Simulation summary

Ir(111) (clean surface), N atom (in C2H6N; bonded to 2 C, and to 2 Ir of the surface) of the adsorbed product of the step SiMe3* → SiMe2* + Me* (earlier: SiMe3(NMe2) dissociates at its bond to NMe2), surface coverage 0.98 nm⁻²; r2SCAN on r2SCAN+rVV10 geometries (remark: the product may have lower forms); ground-state QTAIM charge of N: -1.04 e; Bader charge of N with the core hole (hole charge included): -1.09 e; adsorbate's uptake of Bader electrons in response to core ionisation (overstates the charge transfer): 0.78
Ti3Rh2In3 [P-62m, #189]; r²SCAN; unit-cell parameter a: 7.284 Å; cell parameter along the c axis: 3.063 Å
fluorinated w-ZnO(10-10) (11.9 F/nm²), ligand transfer F* + HI → I* + HF, which hands I to a top Zn atom (originally bonded to 4 F and 1 O), 1.34 nm² slab cell; transition-state theory on rev-vdW-DF2//r2SCAN+rVV10 (remark: r2SCAN+rVV10 missed its lab check on barriers; the surface is metastable, as it has a lower form); log10 of the reaction rate per free site (s⁻¹) from the gas at 1 Torr and 150 °C: 3.8; log10 of the reaction rate per free site (s⁻¹) from the gas at 1 Torr and 250 °C: 3.4; log10 of the reaction rate per free site (s⁻¹) from the gas at 1 Torr and 350 °C: 3.2; log10 of the surface reaction rate constant in s⁻¹ at 150 °C, from the adsorbed state: 11.3; log10 of the surface reaction rate constant in s⁻¹ at 250 °C, from the adsorbed state: 11.4; log10 of the surface reaction rate constant in s⁻¹ at 350 °C, from the adsorbed state: 11.5
surface dissociation step HCHO* + * → CH2* + O* on N/Ti-terminated TiN(100); rev-vdW-DF2 (remark: the barrier may be too low, as DFT didn't follow the whole path); breaking C-O bond distance at the TS: 2.23 Å; magnitude of the imaginary frequency at the transition state in the rigid-slab approximation: 269 cm-1; total net Bader charge of the adsorbed species in the TS geometry: -1.20 e; zero-point energy correction to the forward activation energy: -0.07 eV
one added water molecule (whole or as two hydroxyls) in amorphous In-Ga-Zn oxide (In:Ga:Zn = 5:1:6), at a site beside a void where it rests at charge 0 as two hydroxyls, with O bonded to Zn at 2.01 Å, Zn at 2.18 Å, In at 2.21 Å, and O bonded to Ga at 2.04 Å, In at 2.35 Å, Zn at 2.38 Å; r²SCAN (remark: a learned potential made the glass; not checked against measurements, and a related check on crystals missed; one site in one model; includes a lasting rearrangement of the glass); energy difference ΔE (two hydroxyls minus intact molecule): -0.54 eV
α-quartz SiO2 [P3221], B on Si's site next to Ga on Si's site, charge -1, C1 symmetry, atom: the defect's B, with 4 O as neighbours; r²SCAN; largest principal self-force constant with all other atoms frozen: 32.9 eV/Å²; on-site IFC (intermediate axis, other atoms fixed): 24.2 eV/Å²; smallest eigenvalue of the on-site force-constant matrix with all other atoms held fixed: 17.7 eV/Å²
first intermediate in the aqueous cleavage of the Hf-O bond of Hf(OH)3-OAl(OH)2(H2O) (a cluster model of doped or mixed HfO2) by H3PO4, 3 further explicit waters, etchant at 1 mol/L, a path on which the metal first binds the new group; at this point: with the bond whole and a new group other than water on the metal; B3LYP-D4/C-PCM; Hf–O_LG distance (LG: leaving group): 2.167 Å
gas-phase reaction Al(CH3CH(CH2)CH3)2Cp → Al(CH3CH(CH2)CH3)(CH3CHCH2)Cp + CH3; RPBE//PBE0-D3(BJ) (remark: not checked against measurements); heat of reaction, ΔH, at 298 K: 276.0 kJ/mol
wurtzite GaN containing 20.8 at.% scandium relative to total cations, σ = 0, single SQS configuration, Ga38Sc10N48; LDA (remark: not checked against measurements); low-frequency dielectric constant for E ⊥ c, clamped cell: 10.52; static dielectric tensor component ε33 at fixed strain: 12.31
gaseous C6H17O3Si3 (SMILES [CH2][Si]1(C)O[Si](C)(C)O[Si](C)(C)O1); ωB97M-V//ωB97X-D3(BJ) (remark: not checked against measurements); adiabatic electron affinity: 1.38 eV
the gas-phase ion-pair formation e⁻ + SiH3(OtBu) → SiH3⁻ + OtBu⁺ (rearranged) + e⁻; B2GP-PLYP-D3(BJ)//ωB97X-D3(BJ) (remark: not checked against measurements); thermochemical threshold at 0 K: 9.33 eV
m-ZrO2 (-101) slab in vacuum (P21/c, 8 cation layers), 2 O removed per 35 Å² of each surface, with 2 F added in place of each; LDA on r2SCAN+rVV10 geometries (remark: not checked against measurements); surface energy σ (mean of both faces, relative to the crystal and free HF and H2O at 0 K): -0.49 J m⁻²; energy with respect to the bulk monoclinic (P21/c) phase and isolated HF and H2O molecules at 0 K: -136.2 meV per cation; ΔE_rxn per O exchanged for 2 F (clean-slab reference, HF consumed, H2O formed, negative if favored): -2.220 eV; absolute value of the vacuum-level discontinuity across the film: 0.00 eV
rearranged fluorinated (110)-oriented rutile TiO2 surface with terminal and bridging F species, after adsorption of 0.9 × 10¹⁴ HF molecules/cm², reaction HF(g) → HF(surface, split or whole), 1.15 nm² slab cell; RPBE//r2SCAN+rVV10 (remark: not checked against measurements; sensitive to the slab's thickness); mean ΔE_rxn from zero up to this coverage: -0.24 eV
Cl substituting for Al at the coincidence interface of Al3Sc(111) with Ru(0001), one solute atom per 0.87 nm², matched at 3:13 surface cells, rotated by 16.1°, Ru strained by 2.7% and 2.7%; r²SCAN (remark: not checked against measurements; an idealized interface, with no sites tried inside the Ru; the two sides sheared, so it depends on the coverage; the conductor would break within itself first); E_seg,FS (substitutional site in bulk Al3Sc, solute on the Al3Sc fracture surface, negative if favourable): -3.36 eV
amorphous Si3N4 with surface densities of 4.3 NH2 and 4.3 NH per nm², reaction C4H7O2* + H2 → nPrCOOH + H* at a full inhibitor layer of butanoic acid (bound by nPrCOOH + NH2* → C4H7O2* + NH3; 4.3 per nm²), in-plane cell area 1.16 nm², pressure of the gas 10 Pa; transition-state theory on r2SCAN+rVV10 (remark: this method missed its lab check on layers' densities and losses; its edge-sharing tetrahedra may be unusually reactive; one patch of a glass that a learned potential made; the slab has a lower form); Arrhenius activation energy for reaction from the adsorbed state (250 °C): 1.85 eV; log₁₀ of the Arrhenius prefactor for the surface reaction starting from the adsorbed state, in s⁻¹, at 250 °C: 9.9; decadic logarithm of the rate coefficient in s⁻¹ for reaction out of the adsorbed state at 250 °C: -7.9; decadic logarithm of the reverse reaction rate constant, k in s⁻¹, at 250 °C: -0.2; EA (Arrhenius) for volatile product desorption at 250 °C: 0.75 eV; log10 of the product desorption prefactor in s⁻¹ (250 °C): 17.6
reaction in which H2O2 oxidizes the Si-Si bond of the silicon model cluster SiH(SiH3)F-SiH3 in water, 3 additional explicit water molecules, 1 M etchant, stepwise oxidation; ωB97M-V/SMD//B3LYP-D4 (remark: this method missed its lab check); Gibbs free energy of the reactant complex relative to the separated reactants at 25 °C: 20.6 kJ/mol; ΔGIM relative to the sum of the isolated reactants (adduct intermediate, T = 25 °C): 42.2 kJ/mol; relative Gibbs energy of TS2 at 25 °C (forming Si-O, breaking Si-Si and O-O, transferring H, separated reactants = 0): 73.7 kJ/mol; ΔGPC relative to isolated reactants (T = 25 °C): -504.6 kJ/mol
diplatinum silicide [I4/mmm, #139], off-center N on Si's site; r²SCAN; defect relaxation volume (216-site supercell): -1.8 Å^3; minimum interatomic distance between the defect atom and Pt: 2.07 Å; N defect-atom offset from the site center, Δr: 0.80 Å; Q_Bader(N), defect atom: -0.79 e
free-standing (110) film of 10 cation layers cut from zinc blende (F-43m) GaN, clean slab, indexed to a 4.5 × 4.5 × 4.5 Å bulk cell; PBEsol in Quantum ESPRESSO on r2SCAN+rVV10 geometries (remark: not checked against measurements); surface energy σ (mean of both faces): 1.94 J m⁻²
the gas-phase dissociation MoO2H2⁺ (rearranged) → MoO2H + H⁺; ωB97M-V//ωB97X-D3(BJ) (remark: not checked against measurements); E_diss at 0 K: 7.97 eV
a-InGaZnO4 obtained at a quenching rate of 270 K ps⁻¹, O atom (bonded to 1 In, 1 Ga and 2 Zn; 2.51 Å from the defect) at an O vacancy holding two H (charge +2; as one H on metal and a hydroxyl; the missing O was bonded to 2 In and 2 Ga; nearest metals Ga at 1.8 Å, In at 2.0 Å, Ga at 2.4 Å, In at 2.6 Å and In at 3.7 Å); LAK on r2SCAN geometries (remark: such values missed their lab check; a learned potential made the glass); oxygen-17 quadrupolar coupling C_Q: 4.26 MHz
Si3Ge (P-4m2) with Ga on 6.25% of the Ge sites (7.5×10²⁰ cm⁻³), ordered alloy, periodic array of neutral dopants, at the undoped r2SCAN lattice, no spin-orbit coupling; LAK on r2SCAN geometries (remark: the same calculation in HSE06 missed its lab check); calculated host band gap change from the same number of free holes alone (jellium countercharge, no dopant atoms): 0.015 eV; hole effective mass from the plasma frequency (undoped host in jellium, same p): 0.360 mₑ; unscreened plasma energy of the pristine host with as many holes and a uniform compensating background charge: 1.70 eV
ferroelectric LiNbO3 [R3c], Mg on Li's site; HSE06 (remark: this method missed its lab check on levels); emission FWHM at 300 K for hole capture in charge state 0: 0.56 eV
(2×1)-reconstructed Si(100) surface with each dimer atom capped by one Cl, C atom (bonded to 3 H and C) of intact adsorbed BuNH2, surface coverage 0.85 nm⁻²; r2SCAN on r2SCAN+rVV10 geometries; ground-state QTAIM charge of C: 0.00 e; Bader charge of C with the core hole (hole charge included): -1.08 e; adsorbate's uptake of Bader electrons in response to core ionisation (overstates the charge transfer): 0.08
dissociation of C2H8O7P2 into H⁺ and C2H7O7P2⁻ in aqueous solution, ligand, in any protonation state: 1-hydroxyethane-1,1-diphosphonate; PBE0-D3(BJ)/SMD//B3LYP-D4 with 12 explicit outer waters (remark: the method's mean absolute error on like measurements is 1.6 log units); negative base-10 logarithm of the acid dissociation constant at 25 °C: 2.7
the gas-phase reaction ZnHF → ZnH + F; r2SCAN-D4//PBE0-D3(BJ); BDE at 298 K: 532.2 kJ/mol
ferroelectric lithium metatantalate, tin substitutional on tantalum; HSE06; nearest-neighbor Sn-O distance (charge state +3): 1.92 Å; displacement of Sn from the lattice site in charge state +3: 0.31 Å; nearest-neighbor Sn-O distance (charge state -1): 2.01 Å; displacement of Sn from the lattice site in charge state -1: 0.04 Å
wurtzite ZnO containing 25 at.% strontium relative to total cations, fully relaxed, one Zn36Sr12O48 SQS, uniform switching through the layered hexagonal (P6_3/mmc) structure; PBEsol (remark: not checked against measurements); energy barrier for polarization reversal: 137.6 meV per formula unit; ΔE between final and initial polarization states, E_final − E_initial, with dopants kept on their original sites: 9.3 meV per formula unit; spontaneous polarization Ps (half the switched charge along c): 72.0 μC/cm2
4H-carborundum, diffusion of interstitial potassium, path: the lowest for long-range travel within one plane, charge +1; PBEsol (remark: depends on the cell's size; not checked against measurements); lowest principal value of the elastic dipole difference, saddle point minus orientation-averaged ground state (positive = expansive): -4.2 eV; intermediate principal value of the saddle-point elastic dipole tensor relative to the orientation-averaged ground state (positive = expansive): -3.6 eV; largest principal value of the saddle-point elastic dipole tensor relative to the orientationally averaged ground-state dipole tensor (positive for lattice expansion): 8.4 eV
fcc Rh Σ5 (001) twist grain boundary containing F, solute coverage of one atom per 0.72 nm²; r²SCAN (remark: only its sign was checked against measurements); ΔW_sep per solute atom (Rice-Wang), solute at the most stable site of either fracture surface, negative for embrittlement: -2.60 eV; change in the Griffith work of interfacial separation due to the solute (most stable site on either fracture surface): -0.58 J m⁻²
gaseous Mg(NH2), name: amidomagnesium; PBE0-D3(BJ)//ωB97X-D3(BJ) (remark: not checked against measurements); IE_v: 7.26 eV; adiabatic ionization energy (AIE): 7.20 eV; vertical electron affinity: 0.93 eV; adiabatic electron affinity: 1.00 eV; first VDE of the corresponding monoanion: 1.02 eV
polar orthorhombic (Pca21) ZrO2 with Ca on 3.12% of the cation sites and Mo on 3.12% of the cation sites, stress-free, one quasi-random Zr30CaMoO64 cell, single domain, axis 1 the long one and 3 along the polarization as counted from fluorite; r²SCAN (remark: not checked against measurements); e33: -1.98 C m⁻²; e31: -3.17 C m⁻²; e32: -2.43 C m⁻²; e15: -0.44 C m⁻²; e24: 0.74 C m⁻²
gas-phase reaction Pd(PF3)3 → Pd(PF3)2 + PF3; CCSD(T)//PBE0-D3(BJ) (remark: not checked against measurements); BDE at 298 K: 95.2 kJ/mol